| Crystal | Space group | Case | Theory | Remark | Result |
|---|---|---|---|---|---|
| In4AuCu2 | C2/m | - | hybrid DFT (HSE06) | - | DOS within ~0.2 eV of EF 0.320 states/eV per atom |
| Pb3Hf3C4Ge2 | Pmm2 | - | DFT (PBEsol) | - | DOS within ~0.4 eV of EF 0.434 states/eV per atom |
| Al3PtFe2 | P4/mmm | - | PET-OMat-S (machine-learned potential) | - | elastic modulus C44 113.1 GPa; Voigt-Reuss-Hill Poisson ratio ν_VRH 0.283; speed of sound (longitudinal, polycrystalline) 5.888 km/s; polycrystalline transverse sound velocity 3.240 km/s; θD from the mean sound velocity 461.4 K |
| GaBN2 | P-6m2 | P = 4 GPa | HSE06+D3 | - | computed band gap 2.21 eV |
| Sn3Ge7 | I-4m2 | - | r2SCAN+rVV10 | doubtful: it includes the strain energy of another functional's geometry | formation energy per atom 0.07 eV atom⁻¹ |
| Ag3Ir4W | I4/mmm | - | DFT (PBEsol) | - | B0 243 GPa |
| Ni6CrTi | Pmm2 | - | PBEsol+DMFT | - | largest persistent d-electron local moment in the paramagnet 1.364 μ_B; largest instantaneous d-shell moment m_inst 2.477 μ_B; quasiparticle mass renormalisation 1.866 |
| Ag2Au4Y | I4/mmm | (001) biaxial strain, ε = +1% | PET-MAD-S 1.6 (machine-learned potential) | - | strain energy per atom 2.085 meV per atom; mean in-plane stress (negative in compression) 1.663 GPa |
| PbMgP2 | I-42d | uniaxial strain ε = +0.8% along [001] | GAM | - | hole conductivity effective mass (directional harmonic mean) 0.216 m0; median of the energy distribution of optical transitions 2.835 eV; strain energy per atom 0.237 meV per atom; σ_uniaxial (tensile > 0) 0.378 GPa |
| CoMoGe | Pnma | - | mBEEF | - | computed band gap 0.00 eV |
| MnAl6 | Cmcm | -1.6% uniaxial strain along [010] | DFT (r2SCAN) | - | maximum first-shell bond length around manganese 2.604 angstrom; mean ε_trans 0.401 % |
| Au8Zr | I4/mmm | - | DFT (r2SCAN) | - | formation energy per atom -0.19 eV atom⁻¹ |